First-principles data

With r²SCAN, we obtain for an O atom (bonded to 1 In, 1 Ga and 1 Zn; 2.79 Å from the defect) at an O vacancy with one H 2.5 Å away (charge -1; as H on metal; the missing O was bonded to 4 In; the metals nearest to the vacant site are In at 1.9 Å, In at 2.0 Å, In at 2.5 Å, In at 2.7 Å and Ga at 3.6 Å) in amorphous InGaZnO4 with a low mass density of 5.53 g cm⁻³ (remark: not checked against measurements; a learned potential made the glass; metals trap two of the electrons, and in HSE06 such forms are almost never as stable as charge +1; includes a lasting rearrangement of the glass; without the cell's charged background, about 0.2 eV higher per unit of positive charge; with the core hole its sign may differ) an initial-state O 1s core-level binding energy shift relative to the O average in the defect-free film of 0.32 eV and an O 1s binding energy shift in the initial-state approximation, relative to the same atom without the defect of 0.28 eV. Calculations on an O atom (neighbours Zn at 1.98 Å (which has 4 O), Zn at 2.00 Å (4 O), Zn at 2.11 Å (2 O), In at 2.11 Å (5 O); H at 2.30 Å; 2.3 Å from the defect) at an O vacancy with one H 2.3 Å away (charge -1; as H on metal; the missing O was bonded to 1 In and 4 Zn; the metals nearest to the vacant site are Zn at 1.5 Å, Zn at 1.7 Å, Zn at 2.0 Å, Zn at 2.4 Å and In at 2.4 Å) in amorphous In-Zn-O with In:Zn = 1:5 with r²SCAN (remark: not checked against measurements; a learned potential made the glass; it may ionize in a larger cell; metals trap two of the electrons, and in HSE06 such forms are almost never as stable as charge +1; without the cell's charged background, about 0.2 eV higher per unit of positive charge; with the core hole its sign may differ) yield an initial-state O 1s core-level binding energy shift relative to the O average in the defect-free film of 0.30 eV and an O 1s binding energy shift in the initial-state approximation, relative to the same atom without the defect of -0.49 eV.